Calculated properties

Within PET-OMAD-S (machine-learned potential), GaVC₂ (space group P6₃mc, hexagonal) is found to have a Hill-averaged shear modulus GH of 56.46 GPa, a modulus of elasticity (Hill average) of 151.9 GPa, a stiffness matrix element C11 of 272.7 GPa, a stiffness matrix element C12 of 153.3 GPa, a stiffness matrix element C13 of 115.8 GPa and a stiffness matrix element C33 of 194.8 GPa. In the lab, InSb (F-43m) shows an electron affinity of 4.57 eV. a wurtzite InSb(101̄0) slab (film thickness 15.9 Å) was studied in DFT (PBEsol), where its EA equals 4.14 eV. Within r2SCANh, ordered Sc₀.₅Al₀.₅N (space group P3m1, trigonal) is found to have a calculated width of the largest electronic gap close to EF of 4.358 eV and a calculated HOMO-LUMO energy gap ΔEHL of 4.358 eV. Experiment gives Pd (fcc, Fm-3m) a mean surface energy of 2.1 J/m². a hcp Pd(0001) slab (space group P6₃/mmc, hexagonal) (film thickness 4.6 Å) was studied in DFT (PBEsol), where its surface energy per unit area equals 1.59 J m-2. Within DFT (PBE), an AlTaO₄(110) slab (space group I4₁md, tetragonal) (film thickness 4.6 Å) is found to have a calculated band gap Eg of 3.88 eV. Within DFT (PBEsol), Fe₂HfO₄ (space group Fd3̄m, cubic) is found to have an electronic density of states near the Fermi level (within about 0.4 eV) of 0.534 states/eV per atom, a spin polarization ratio near the Fermi energy of -99.91 % and a highest spin magnetic moment among all atomic sites of 3.567 Bohr magnetons. Within r2SCAN meta-GGA, a neutral vacant Ga site (Va_Ga) in A15 Nb₃Ga (32-atom supercell, Nb-rich conditions) is found to have a defect formation enthalpy ΔHf of 3.01 eV. The (10-10) surface of Mg5Ge (space group R32) (7.8 Å film) was studied in DFT (PBE), where its electron work function equals 3.54 eV. Within DFT (PBEsol), As on the P site (As_P) in ordered Al₀.₅Ga₀.₅P (space group P4̄m2, tetragonal) (on 1 of 16 sublattice sites) is found to have a lattice constant a of 3.868 Å, a lattice constant c of 5.466 Å, a ⟨dNN⟩ (dopant site, 4-fold coordination) of 2.432 Å and an atomic volume change ΔΩ/Ω0 of 0.733 %. P on the O site (P_O) in rutile-type RuO₂ (on 1 of 16 sublattice sites) was studied in DFT (PBEsol), where its electronic density of states near the Fermi level (within about 0.4 eV) equals 0.638 states/eV per atom. ordered Sc₀.₆In₀.₄N (space group Immm, orthorhombic) was studied in DFT (PBE), where its lowest zone-center optical phonon frequency (negative if imaginary) equals 104.8 cm⁻¹. A sheet of monoclinic GaTe (space group C2/m) (1 layer) was studied in PBE+D3 (remark: doubtful: the k-mesh, or the interpolation on it, may be too coarse), where its EA equals 3.74 eV.